crystal  space group  functional  result
Nb2TaW3  Cmm2  PET-MAD-S 1.6 (machine-learned potential)  VRH shear modulus G 67.67 GPa; VRH Young's modulus 178.3 GPa; Poisson's ratio (Voigt–Reuss–Hill average) 0.318; polycrystalline longitudinal sound velocity 4.116 km s⁻¹; polycrystalline shear wave velocity 2.127 km s⁻¹; Debye temperature derived from elastic moduli 275.8 K
C5Si4Ti  I-4  PET-MAD-S 1.6 (machine-learned potential)  VRH shear modulus G 131.8 GPa; VRH Young's modulus 325.4 GPa; elastic constant C11 352.6 GPa; elastic constant C12 113.8 GPa; elastic constant C13 145.1 GPa; elastic constant C33 324.5 GPa